Calculated properties

- AgPd5Te (P4/mmm): r2SCAN formation energy -0.19 eV per atom
- ScCu4Sn (F-43m): r2SCAN net magnetic moment 0.00 μB per atom